Task: estimate the r²SCAN result for ZrRhSn [P-62c].
Answer: shear elastic modulus 68.0 GPa, modulus of elasticity in tension 178 GPa, transverse contraction ratio 0.31, calculated density 9.12 g/cm³, K 153 GPa and universal anisotropy index A^U 0.21

Task: estimate the r²SCAN+rVV10 result for C14H18N6 [P-1].
Answer: C 2p electron count per atom (filled states) 2.9, centre of gravity of the occupied C 2p states with respect to the top of the valence band -4.30 eV, H 1s electron count per atom (filled states) 0.7, centre of gravity of the occupied H 1s states with respect to the top of the valence band -4.56 eV, N 2p electron count per atom (filled states) 3.1 and centre of gravity of the occupied N 2p states with respect to the top of the valence band -4.76 eV